formula; system; method; remark; segregation energy to the first (top) atomic layer from the 9th (negative = energetically favored) [eV]; ΔE_seg (L9 → L3, sub-dimer-row site), <0 favourable [eV]; segregation energy to the 4th atomic layer from the 9th, under a dimer row (negative = energetically favored) [eV]
2×1-reconstructed clean Si(001) surface at −1.5% biaxial in-plane strain; neutral Te atom on Si's site, slab model with a 2.29 nm² lateral cell; RPBE//r2SCAN+rVV10; "r2SCAN+rVV10 missed its lab check; includes a rearrangement of the surface; may include the trapping of the dopant's carrier"; -3.36; -0.78; -1.12